Computed values

Potassium diffusion by exchange with a vacancy in AlIr in Pm-3m (occupying the Al lattice site, associated with a missing Al atom) was studied in r²SCAN, where its potassium Bader net charge in the minimum-energy state equals 0.52 e, its local magnetic moment on K in the most stable configuration equals 0 Bohr magnetons, its ground-state relaxation volume equals 3.1 Å³, its d_min(K-Ir) in the lowest-energy configuration equals 2.73 Å and its d_min(K-Al) in the lowest-energy configuration equals 2.99 Å.